diamond cubic Si (Fd-3m), C on Si's site next to Sb on Si's site, charge -1, Cs but nearly C3v symmetry by HSE06 at r2SCAN's lattice -> ⟨d(C–Si)⟩ (defect C, 3 neighbors, 64-site cell, 1 k-point) 1.884 Å
orthorhombic disilicon dinitride oxide (No. 36), (O_{N} + C_{N}) complex, charge state +1, C1 symmetry by DFT-r2SCAN -> mean C–Si distance (defect C to 3 Si neighbours) 1.804 Å, mean O–Si distance (defect O to 3 Si neighbours) 1.782 Å, total magnetic moment (spin contribution) 1 μB